First-principles data

When Cs$_{2}$CdFe(CN)$_{6}$ (Fm$\bar{3}$m) is calculated with r2SCAN, the electron occupation of the 2p subshell per carbon atom is 2.5, the carbon 2p band centre (filled states only, valence band top at zero) is -3.88 eV, the electron occupation of the 2p subshell per nitrogen atom is 3.8 and the nitrogen 2p band centre (filled states only, valence band top at zero) is -3.55 eV.

When La2Au4InSn3 (P-4m2) is calculated with r2SCAN, the electron occupation of the 5d subshell per lanthanum atom is 2.1, the occupied La 5d band center relative to the Fermi level is -2.33 eV, the electron occupation of the 4f subshell per lanthanum atom is 0.2, the occupied La 4f band center relative to the Fermi level is -1.60 eV, the electron occupation of the 5d subshell per gold atom is 9.6 and the occupied Au 5d band center relative to the Fermi level is -5.18 eV.